Simulation summary

Mg7InCu2Ga2 (I212121), long dopant–dopant distance by HSE06 → density of states within about 0.4 eV of the Fermi level 0.319 states/eV per atom
CaMgBi(100) surface (I4/mmm), 6.8 Å thick film by PET-OMat-S (machine-learned potential) → surface energy 0.7 J/m2
Li2O(110) surface (P42/mnm), 12.1 Å thick film by HSE06 → mean distance to the nearest neighbour 1.854 Å, distance between the film's outermost nuclei 11.25 Å, shortest distance between two atoms 1.777 Å
CrAu6In (P4/mmm), Cr_In (q = 0) center, pure-element reservoirs, 32-atom supercell by r²SCAN (remark: not the ground state) → defect formation energy 0.2 eV
Cu2Al (Cmcm), (001) surface, 6.4 Å film by PBEsol → density of states within about 0.2 eV of the Fermi level 0.412 states/eV per atom
CaY6Se8 (Fm-3m), neutral B interstitial, 60-atom cell, from the pure elements by r²SCAN (remark: doubtful) → defect formation energy 2.2 eV
alpha-MoB2, Zr_Mo center, 1/18 substitution by r²SCAN → density of states within about 0.4 eV of the Fermi level 0.462 states/eV per atom
Ba2Au4ZnGe3 (P-4m2), Sb_Ge center (4-fold site), 6.67% Sb doping by HSE06 → density of states within about 0.4 eV of the Fermi level 0.364 states/eV per atom
Cs3AgF4 (Immm) by HSE06 → energy of formation -2.3 eV/atom
NiCu(001) surface (I41/amd), 5.2 Å thick film by HSE06 (remark: doubtful: it includes the strain energy of another functional's geometry) → surface energy 0.8 J/m2
ScRh6Ga5 (C2/m), Ge_Ga center (site 3 of 3), 1/15 substitution by r²SCAN+SOC → density of states within about 0.4 eV of the Fermi level 0.406 states/eV per atom
Ba2MnB2O6(100) surface (C2/m), 12.5 Å thick film by HISS (remark: not the ground state; doubtful: it includes the strain energy of another functional's geometry) → surface energy 0.8 J/m2
CaTiF6 (Fm-3m) by PET-MAD-S 1.6 (machine-learned potential) → energy of formation -3.9 eV/atom
chalcopyrite AgAlSe2 (I-42d), Co_Al center, 25% Co doping by PBEsol (remark: doubtful) → net spin moment of the cell 2.008 μB
In4GaP3Sb2 (I-4m2) by HSE06 → calculated widest gap near the Fermi level 0.533 eV, calculated gap between filled and empty levels 0.533 eV
BaMgS2(100) surface (Pmmn), 12.5 Å thick film by r²SCAN+D4+SOC → ionization energy 5.0 eV